First-principles data

In experiments on ZnO (P63mc), the ionisation energy is 7.4 eV. We ran HSE06 on the (110) face of rock-salt zinc oxide (film 9.0 angstroms in thickness) and found that its IP is 6.1 eV.
We ran HSE06@PBE on the (001) face of B-tantalum pentoxide [No. 15] (film 8.0 angstroms in thickness) and found that its IP is 9.5 eV.
In experiments on SiO2 (amorphous), the ionisation energy is 9.4 eV. We ran PBE on the (110) face of SiO2 (silica) [No. 82] (film 12.5 angstroms in thickness) and found that its IP is 8.1 eV.
We ran HSE06 on an ultrathin sheet of MoTe2 (molybdenum ditelluride) and found that its IP is 5.2 eV.
When the (10-10) face of ScInAl2O6 [No. 164] (film 8.4 angstroms in thickness) is calculated with PBEsol, the IP is 5.9 eV.
We ran PBE+D3(BJ) on a sheet of gray As [R-3m] (2 layers) and found that its IP is 4.2 eV.
When the (11-20) face of H2Cd2O2BrCl [No. 156] (film 9.2 angstroms in thickness) is calculated with HSE06, the IP is 7.6 eV.
In experiments on In2O3 (Ia-3), the ionisation energy is 8.15 eV. We ran RPBE on the (0001) face of rh-indium oxide (film 7.4 angstroms in thickness) and found that its IP is 6.6 eV.